Simulation summary

formula	space group	case	functional	remark	result	measured
SrIrCoB2(100) surface	#119	7.5 Å slab	r²SCAN	-	workfunction 4.0 eV	-
YFeB	P4/nmm	(100) surface, 3.5 Å film	mBEEF	doubtful	workfunction 4.1 eV	-
VPt3(0001) surface	#194	8.9 Å slab	r²SCAN	-	workfunction 5.4 eV	-
Ta8Ga2AlGeC4	#44	-	r²SCAN	-	ρ 12.68 g cm⁻³; avg. NN distance rNN 2.331 Å; lattice parameter a 3.125 Å; cell parameter along the b axis 26.98 Å; c lattice constant 5.389 Å; avg. distance from Al to its 12 NNs 2.958 Å	-
HfZrMoSi2	Cmmm	-	GGA-PBEsol	-	E_f -0.8 eV/atom	-
D022 titanium trialuminide	-	Sc on the Al site (Sc(Al)) (site 1 of 2), site fraction 1/27	DFT-LDA	doubtful: it includes the strain energy of another functional's geometry	substitutional energy 0.5 eV	-
Mn7CdO12	Im-3	-	r²SCAN	-	electronic DOS in a window of about ±0.4 eV centered on the Fermi energy 0.150 states/eV per atom; spin polarization near the Fermi level 99.89 %; largest atomic spin magnetic moment 3.547 μB	-
Ga6AlN7	#8	-	r²SCAN	-	lattice parameter a 13.80 Å; cell parameter along the b axis 3.168 Å; c lattice constant 7.758 Å	-
GdSi	Pnma	(010) surface, 5.8 Å film	r²SCAN	-	magnetization M 3.7 μB/atom	-
Mg3Cd3S2Se4	Cm	-	HSE12	-	computed largest energy gap near the Fermi level 3.038 eV; computed energy gap between occupied and unoccupied states 3.038 eV	-
Zr2FeSi2(100) surface	#127	6.1 Å slab	HSE	-	electronic DOS in a window of about ±0.2 eV centered on the Fermi energy 0.522 states/eV per atom	-
TaPt2S2Se4	Cm	sheet, 1 layer	DFT-LDA	doubtful: the k-mesh, or the interpolation on it, may be too coarse	electronic DOS in a window of about ±0.2 eV centered on the Fermi energy 0.507 states/eV per atom	-
RuCu3Al4	#123	Si on the Al site (Si(Al)), site fraction 1/16	GGA-PBEsol	-	substitutional energy 0.6 eV	-
BN (boron nitride)	#42	-	HSE06+BSE	-	refractive index at 589 nm including excitonic effects 2.139	BN (phase not stated): refractive index = 2.0727 (at 1.22364e+06 nm, at 245 GHz)
Sc4SeS3	#65	P on the S site (P(S)) (site 1 of 2), site fraction 1/12	SOGGA	-	electronic DOS in a window of about ±0.4 eV centered on the Fermi energy 0.486 states/eV per atom	-
ZrTi7N8	#65	neutral N vacancy (V(N)) (site 2 of 3), periodic cell with 32 atoms	AM05	-	electronic DOS in a window of about ±0.4 eV centered on the Fermi energy 0.419 states/eV per atom	-